First-principles data

SrZrBi2 (space group R-3m) / DFT-PBE / volume 33.1 A^3/atom
BaSrZr2O6 (space group Imm2), +1.2% [001] uniaxial strain / DFT-PBE / volume 14.7 A^3/atom
Cd4SnSe4Te (space group R3m) / DFT-r2SCAN / average DOS within approximately ±0.2 eV of the Fermi level 0.130 states/eV per atom
La2ZnPbSi2 (space group Imm2), on the lattice of La2HgPbSi2 / DFT-PBEsol / average DOS within approximately ±0.2 eV of the Fermi level 0.422 states/eV per atom